DFT results

1. Rb2Li2HfSe4 (space group C2/m): r2SCAN+rVV10 average net Bader charge per Rb atom 0.79 e, average net Bader charge per Li atom 0.86 e, average net Bader charge per Hf atom 2.14 e, average net Bader charge per Se atom -1.36 e